DFT results

Nb3CoC4 (Pm-3m, cubic)
functional: r²SCAN+rVV10
remark: doubtful: it includes the strain energy of another functional's geometry
energy of mixing from NbC and CoC in the Fm-3m structure: 67.90 meV/atom

NbCo3C4 (Pm-3m, cubic)
functional: RPA@PBEsol
remark: doubtful: it includes the strain energy of another functional's geometry
energy of mixing from NbC and CoC in the Fm-3m structure: 94.41 meV/atom

NbCoC2 (P4/mmm, tetragonal)
functional: r²SCAN+rVV10
remark: doubtful: it includes the strain energy of another functional's geometry
energy of mixing from NbC and CoC in the Fm-3m structure: 163.2 meV/atom